Simulation summary

Compound	Space group	Case	Functional	Remark	Result
GaAl<sub>3</sub>P<sub>2</sub>As<sub>2</sub>	P3m1	(11-20) face, 5.9 Å film	DFT (LDA)	doubtful: it includes the strain energy of another functional's geometry	specific surface energy 0.94 J/m^2
Ni<sub>6</sub>SnTe<sub>2</sub>	I4mm	(1 0 0) face, 7.5 Å film	r²SCAN+SOC	doubtful: it includes the strain energy of another functional's geometry	specific surface energy 1.16 J/m^2
Ti<sub>4</sub>CuGaN<sub>2</sub>	P-6m2	neutral titanium vacancy defect (site 1 of 2), 32-atom cell	hybrid DFT (HSE06)	-	density of electronic states g(E) within roughly 0.4 eV on either side of the Fermi level 0.358 states/eV per atom
Ti<sub>4</sub>AlSiC<sub>2</sub>	P-6m2	(11-20) face, 4.5 Å film	DFT (PBEsol)	-	density of electronic states g(E) within roughly 0.2 eV on either side of the Fermi level 0.711 states/eV per atom
Fe<sub>2</sub>Pt	Pnma	neutral boron interstitial defect, 24-atom cell	DFT (PBEsol)	-	density of electronic states g(E) within roughly 0.4 eV on either side of the Fermi level 1.017 states/eV per atom; DOS spin polarization near E<sub>F</sub> -25.95 %; total magnetization of the cell 43.12 μ_B; maximum site-projected spin moment 2.741 μ_B
BaLaPd<sub>2</sub>Sb<sub>2</sub>	P-3m1	lead substituting for antimony, 1 in 8	hybrid DFT (HSE06)	doubtful	substitutional energy 1.45 eV
RuPdGaAl	Pmmm	mercury substituting for gallium, 1 in 8	DFT (r2SCAN)	-	substitutional energy 1.86 eV
TaIrCoAl	P4mm	titanium substituting for tantalum, 1 in 8	TM	doubtful: it includes the strain energy of another functional's geometry	substitutional energy -0.24 eV
Y<sub>3</sub>Zn<sub>2</sub>Ga	P4/mmm	neutral yttrium antisite on the zinc site, 24-atom cell	DFT (PBEsol)	-	density of electronic states g(E) within roughly 0.4 eV on either side of the Fermi level 0.929 states/eV per atom
CaRh<sub>2</sub>GaGe	I4mm	silicon substituting for gallium, 1 in 5	hybrid DFT (HSE06)	-	substitutional energy -0.72 eV
LaPd<sub>4</sub>In<sub>2</sub>	I4/mmm	(1 0 1) face, 13.1 Å film	OFR2	-	theoretical VBM–CBM gap 0.00 eV
ZrSnS<sub>2</sub>Se<sub>2</sub>	C2/m	bismuth substituting for selenium (next to 1 Sn and 2 Zr), 1 in 8	MACE-MPA-0+D3(BJ) (machine-learned potential)	-	substitutional energy 1.05 eV